Simulation summary

1. Al5P2Sb3 (I-4m2): mBEEF mean electron effective mass 0.26 m_e
2. Ag2SiS3 (Cmc2_1): HSE06 hybrid DFT mean electron effective mass 0.24 m_e
3. aluminium monosulfide (AlS) (C2/m): r²SCAN+D3(BJ) (remark: doubtful) mean electron effective mass 0.48 m_e
4. AuAlClBr3 (P1): TASK mean electron effective mass 0.66 m_e
5. Tl2ReBr6 (C2/m), sheet, 2 layers: r²SCAN+rVV10 (remark: not the ground state) mean electron effective mass 0.85 m_e
6. BaLaAgS3 (P2_1/m): r2SCAN meta-GGA mean electron effective mass 0.77 m_e
7. MgSn5Te6 (C2/m): DFT (PBEsol) (remark: doubtful: the gap is so narrow that the bands may be inverted) mean electron effective mass 0.21 m_e
8. WSTe (R3m), freestanding sheet, number of layers: 1: PBEsol+D3(BJ)+SOC mean electron effective mass 0.67 m_e
9. Ca6SiGeN6 (R3): mBJ mean electron effective mass 0.91 m_e
10. Mg4Zn3Cd3Se8Te2 (Cm): DFT (PBEsol) mean electron effective mass 0.11 m_e
11. Cu2ZnGa2Se5 (Cm): r2SCAN meta-GGA (remark: doubtful: the gap is so narrow that the bands may be inverted) mean electron effective mass 0.07 m_e
12. Ca2GeP2 (Cmc21): r2SCAN meta-GGA mean electron effective mass 0.31 m_e
13. Zr2N2O (I4/mmm): DFT-LDA (remark: doubtful) mean electron effective mass 0.32 m_e
14. Mg3CdSeTe3 (Amm2): DFT (PBEsol) mean electron effective mass 0.15 m_e
15. SbSeCl (R-3m), freestanding sheet, 5-layer slab: TASK mean electron effective mass 0.23 m_e
16. BaSbSe2F (P2_1/c): rev-vdW-DF2 (remark: doubtful: differences from other cells or methods may come from unequal k-meshes, smearings or other settings) mean electron effective mass 0.41 m_e
17. Mg2ZnHgSe4 (Cm): HSE06 hybrid DFT mean electron effective mass 0.15 m_e
18. InGa3P3As (Pm): MS2 mean electron effective mass 0.11 m_e
19. SnGe6Se5Te2 (Imm2): r2SCAN meta-GGA (remark: doubtful: the gap is so narrow that the bands may be inverted) mean electron effective mass 0.15 m_e
20. Cs2H4AsPO8 (C2): r2SCAN meta-GGA mean electron effective mass 0.56 m_e
21. zinc indium selenide (ZnIn2Se4) (P-42m): vdW-DF mean electron effective mass 0.12 m_e
22. Mg2Hg2SeTe3 (Pm): r2SCAN meta-GGA mean electron effective mass 0.12 m_e
23. KNaCdSnS4 (I-4): SCAN+rVV10 mean electron effective mass 0.31 m_e
24. Sb4TeSe3Br4 (P3m1): r²SCAN+D3(BJ) (remark: doubtful: two programs disagree under rVV10) mean electron effective mass 0.31 m_e
25. bismuth diselenide (BiSe2) (C2/m): rev-vdW-DF2 (remark: doubtful) mean electron effective mass 0.20 m_e
26. CdMn2Br6 (P-31m), sheet, 1 layer: BEEF-vdW mean electron effective mass 1.77 m_e
27. K2PdS2 (Cmc2_1): DFT (PBEsol) mean electron effective mass 0.74 m_e
28. HgB2C8N8 (P-3m1): HSE12+SOC mean electron effective mass 1.35 m_e
29. AlMg2SbO6 (R3): TASK mean electron effective mass 0.53 m_e
30. SrNi2F6 (P-31m): DFT (PBEsol) (remark: doubtful) mean electron effective mass 5.27 m_e
31. InAl3P2Sb2 (R3m): vdW-DF2 mean electron effective mass 0.10 m_e
32. Pb6S2SeTe3 (C2/m): DFT (PBEsol) (remark: doubtful) mean electron effective mass 0.12 m_e